{"formula": "amorphous InGaZnO₄", "case": "Zn atom (neighbours O at 1.95, 1.99, 1.99 and 2.22 Å; nearest metal Ga at 3.03 Å; 2.03 Å from the defect) at an O vacancy (charge +1; the missing O was bonded to 1 In, 1 Ga and 2 Zn; nearest metals Ga at 1.9 Å, Zn at 2.0 Å, In at 2.5 Å, Zn at 2.6 Å and Zn at 3.3 Å)", "xc": "LAK on r²SCAN geometries", "remark": "not checked against measurements; a learned potential made the glass; it may ionize in a larger cell; the isotropic part lacks core polarization; this form is never the stable one in HSE06", "isotropic HFCC of ⁶⁷Zn [MHz]": 60.1, "principal value of A(⁶⁷Zn) with the smallest magnitude [MHz]": 55.6, "⁶⁷Zn hyperfine principal value (intermediate in magnitude) [MHz]": 56.3, "⁶⁷Zn HFC tensor principal value of greatest magnitude [MHz]": 68.4}
{"formula": "amorphous Ga-Zn-O with Ga:Zn = 1:5", "case": "Zn atom (neighbours O at 1.93, 1.97 and 2.03 Å; nearest metal Zn at 2.80 Å; 1.5 Å from the defect) with the most spin in its sphere at an O vacancy (charge +1; the missing O was bonded to 4 Zn; nearest metals Zn at 1.5 Å, Zn at 2.0 Å, Zn at 2.0 Å, Zn at 2.9 Å and Zn at 3.5 Å)", "xc": "DFT (r2SCAN)", "remark": "not checked against measurements; a learned potential made the glass; the isotropic part lacks core polarization; this form is never the stable one in HSE06", "isotropic HFCC of ⁶⁷Zn [MHz]": 137, "principal value of A(⁶⁷Zn) with the smallest magnitude [MHz]": 125, "⁶⁷Zn hyperfine principal value (intermediate in magnitude) [MHz]": 131, "⁶⁷Zn HFC tensor principal value of greatest magnitude [MHz]": 154}